{"compound": "Sr4MnTi3O12", "space_group": "#229", "method": "r²SCAN+U", "magnetic moment [μB per atom]": 0.00}
{"compound": "VNiP", "space_group": "#62", "method": "DFT (r2SCAN)", "shear modulus [GPa]": 106, "Young's modulus [GPa]": 267}
{"compound": "NaNbTe2", "space_group": "P63/mmc", "method": "hybrid DFT (HSE06)", "calculated least direct gap [eV]": 1.18, "calculated band gap with spin-orbit coupling [eV]": 0.77}
{"compound": "RbHf2S4", "space_group": "#11", "system": "(201) surface plane", "method": "DFT (r2SCAN)", "work function [eV]": 3.28}
{"compound": "Al3AsP2", "space_group": "#36", "system": "(100) surface plane", "method": "r²SCAN+rVV10", "surface energy [J/m²]": 1.00}
{"compound": "KGdHfO4", "space_group": "#63", "method": "hybrid DFT (HSE06)", "calculated band gap [eV]": 5.33}
{"compound": "Ba4Rh6O19", "space_group": "#197", "system": "(100) surface plane", "method": "DFT (r2SCAN)", "surface energy [J/m²]": 0.87}
{"compound": "NaW3Si6", "space_group": "P4/mmm", "method": "r²SCAN+rVV10", "volume [Å³ per atom]": 15.2}
{"compound": "Zr8Co7Bi8", "space_group": "F-43m", "method": "DFT (r2SCAN)", "shear modulus [GPa]": 64, "Young's modulus [GPa]": 162}
{"compound": "LiBeGa3As4", "space_group": "#23", "method": "hybrid DFT (HSE06)", "calculated band gap [eV]": 1.62}
{"compound": "Co3Ir2Pt", "space_group": "#156", "method": "DFT (r2SCAN)", "shear modulus [GPa]": 117, "Young's modulus [GPa]": 306}
{"compound": "TaSiTe", "space_group": "#129", "method": "r²SCAN+rVV10", "formation energy [eV per atom]": -0.43}
{"compound": "Bi2Mg10Te7", "space_group": "#44", "method": "hybrid DFT (HSE06)", "calculated band gap [eV]": 2.12}
{"compound": "Na4Cu6Mg2As4SeS12", "space_group": "#121", "method": "DFT (r2SCAN)", "shear modulus [GPa]": 12, "Young's modulus [GPa]": 33}
{"compound": "Cs15Ca16CrI16Br32", "space_group": "Fmm2", "method": "r²SCAN0", "formation energy [eV per atom]": -2.15}
{"compound": "CaLu2O4", "space_group": "#91", "method": "r²SCAN+U, scaled to measurement", "energy of Mn²⁺'s emission from r2SCAN+U [eV]": 1.94}
{"compound": "BaPdPtGe2", "space_group": "#119", "method": "revTPSS", "magnetic moment [μB per atom]": 0.00}
{"compound": "ZnAl2SiAs4", "space_group": "#82", "method": "hybrid DFT (HSE06)", "volume [Å³ per atom]": 22.3}
{"compound": "AgCuAl2S4", "space_group": "I-4", "method": "hybrid DFT (HSE06)", "calculated least direct gap [eV]": 3.04, "calculated band gap with spin-orbit coupling [eV]": 3.03, "density [g/cm³]": 3.67, "energy above competing phases [meV/atom]": 13}
{"compound": "Ag3PSe4", "space_group": "#31", "method": "DFT (r2SCAN)", "bulk modulus [GPa]": 42}
{"compound": "Ag3HgRu4O12", "space_group": "#12", "method": "DFT (r2SCAN)", "energy above competing phases [meV/atom]": 29, "states at Fermi level [per eV per atom]": 0.42}
{"compound": "PdBi", "space_group": "#194", "method": "DFT (r2SCAN)", "bulk modulus [GPa]": 100}
{"compound": "Tb5Ag2Sb", "space_group": "#140", "method": "r²SCAN+rVV10", "volume [Å³ per atom]": 26.3}
{"compound": "Zr9Sn3C8", "space_group": "#166", "system": "(0001) surface plane", "method": "DFT (r2SCAN)", "remark": "on (0001), next to Sn", "barrier to splitting adsorbed O2 in r2SCAN [eV]": 0.24, "energy of O2's fragments side by side in r2SCAN [eV]": -3.79}
{"compound": "Cu2VO4", "space_group": "#141", "method": "DFT (r2SCAN)", "bulk modulus [GPa]": 87}
{"compound": "BaHf2S4", "space_group": "#11", "method": "DFT (r2SCAN)", "density [g/cm³]": 5.98, "energy above competing phases [meV/atom]": 50, "cohesive energy [eV/atom]": 5.76, "states at Fermi level [per eV per atom]": 0.35}
{"compound": "ZnGe2Se3", "space_group": "Pmmn", "method": "hybrid DFT (HSE06)", "calculated band gap [eV]": 1.56}
{"compound": "Ti6C5O", "space_group": "P4/mmm", "method": "DFT (r2SCAN)", "shear modulus [GPa]": 196, "Young's modulus [GPa]": 469}
{"compound": "RbTiO2", "space_group": "#166", "system": "(10-11) surface plane", "method": "DFT (LDA)", "remark": "perhaps lowered by a distortion", "surface energy [J/m²]": 0.79}
{"compound": "MgZr16CdC8Te6", "space_group": "#174", "method": "DFT (r2SCAN)", "formation energy [eV per atom]": -0.92}
{"compound": "Ca12Ga8Al3Si12AsN36", "space_group": "#1", "method": "hybrid DFT (HSE06)", "calculated band gap with spin-orbit coupling [eV]": 3.56}
{"compound": "NaLiS3", "space_group": "P-1", "method": "DFT (r2SCAN)", "density [g/cm³]": 1.95, "energy above competing phases [meV/atom]": 55, "cohesive energy [eV/atom]": 3.12}